Simulation summary

r2SCAN gives Zn on Si's site next to Zn on Si's site in diamond cubic Si (Fd-3m) (net spin 2 μB at charge 0 and 1 μB at charge -1) (remark: the spin is unsure; a lower electronic state was found; from an extrapolated curve; such barriers missed their lab check, and real ones can be far lower) a classical capture barrier from the configuration-coordinate curves (hole capture at charge -1) of 0.17 eV.
HSE06 predicts that B_C in zinc-blende SiC (net spin 1 μB at charge 0 and 0 μB at charge -1) (remark: the carrier changes its orbital on the way; such barriers missed their lab check, and real ones can be far lower) has a classical capture barrier from the configuration-coordinate curves (electron capture at charge 0) of 0.61 eV, a Marcus capture barrier (electron capture at charge 0) of 0.88 eV and a Marcus capture barrier (hole capture at charge -1) of 0.05 eV.